Simulation summary

Within r2SCAN on HSE06 geometries, Mn on Ga's site in wurtzite GaN in P63mc (charge +1, spin 3/2, about Cs symmetry, nucleus: Ga with 4 N at 1.93 to 2.00 Å, 3.16 Å from the atom with the most spin, mean of 2 alike) is found to have a ⁶⁹Ga quadrupole coupling constant of 15.8 MHz and a local spin population from Voronoi analysis of 0.005 electrons.